Task: estimate the PBE0-D3(BJ)//ωB97X-D3(BJ) result for the gas-phase ion-pair formation e⁻ + 4-MeC6H4NH2 → C6H6N⁺ (SMILES Nc1cc[c]cc1) + CH3⁻ + e⁻ (parent molecule: 4-methylaniline) (remark: not checked against measurements).
Answer: thermochemical threshold Eth(0 K) 11.93 eV

Task: estimate the B2GP-PLYP-D3(BJ)//ωB97X-D3(BJ) result for the gas-phase dissociative electron attachment e⁻ + TaOCl3 → TaOCl2⁻ + Cl (remark: not checked against measurements).
Answer: thermochemical threshold Eth(0 K) 3.03 eV

Q: What does PBE0-D3(BJ)//ωB97X-D3(BJ) give for the electron-induced dipolar dissociation of gaseous Si(CF3)Cl into SiCl⁺ and CF3⁻ (remark: not checked against measurements)?
A: The thermochemical threshold Eth(0 K) is 8.69 eV.

Q: What does ωB97M-V//ωB97X-D3(BJ) give for the gas-phase dissociative ionization e⁻ + GeH3(NHMe) → GeH3⁺ + NHMe + 2 e⁻ (remark: not checked against measurements)?
A: The thermochemical threshold Eth(0 K) is 11.13 eV.

Task: estimate the CCSD(T)//ωB97X-D3(BJ) result for dissociative electron ionisation of an isolated MnBr(CO) molecule into Mn(CO)⁺, atomic bromine and 2 outgoing electrons (remark: not checked against measurements; spin-contaminated).
Answer: thermochemical threshold Eth(0 K) 10.18 eV

Task: estimate the ωB97M-V//ωB97X-D3(BJ) result for the gas-phase ion-pair formation e⁻ + CF3CHFCHF2 → CHF2CFCF3⁺ + H⁻ + e⁻ (parent molecule: 1,1,1,2,3,3-hexafluoropropane) (remark: not checked against measurements).
Answer: thermochemical threshold Eth(0 K) 13.17 eV

Q: What does ωB97M-V//ωB97X-D3(BJ) give for the gas-phase dissociative electron attachment e⁻ + SnHEt2 → SnEt2⁻ + H (remark: not checked against measurements)?
A: The thermochemical threshold Eth(0 K) is 1.20 eV.

Task: estimate the PBE0-D3(BJ)//ωB97X-D3(BJ) result for the gas-phase ion-pair formation e⁻ + Rh(Me-amd)(CO) → Rh(Me-amd)⁻ + CO⁺ + e⁻ (Me-amd: N,N'-dimethylacetamidinato) (remark: not checked against measurements; a ground state's spin is unsure).
Answer: thermochemical threshold Eth(0 K) 16.10 eV

Q: What does r²SCAN-D4//ωB97X-D3(BJ) give for the reaction CH2FI(g) + e⁻ → CH2F⁺(g) + I⁻(g) + e⁻ (remark: not checked against measurements)?
A: The thermochemical threshold Eth(0 K) is 8.40 eV.

Q: What does PBE0-D3(BJ)//ωB97X-D3(BJ) give for the gas-phase dissociative ionization e⁻ + MgEt(NH2) → Mg(NH2)⁺ + C2H5 + 2 e⁻ (remark: not checked against measurements)?
A: The thermochemical threshold Eth(0 K) is 9.45 eV.

Task: estimate the B2GP-PLYP-D3(BJ)//ωB97X-D3(BJ) result for dissociative electron ionisation of an isolated TaOI molecule into TaO⁺, atomic iodine and 2 outgoing electrons (remark: not checked against measurements; includes a large, rough spin-orbit shift; a ground state's spin is unsure).
Answer: thermochemical threshold Eth(0 K) 10.89 eV

Task: estimate the CCSD(T)//ωB97X-D3(BJ) result for the gas-phase dissociative ionization e⁻ + CMe → C⁺ + CH3 + 2 e⁻ (remark: not checked against measurements).
Answer: thermochemical threshold Eth(0 K) 14.82 eV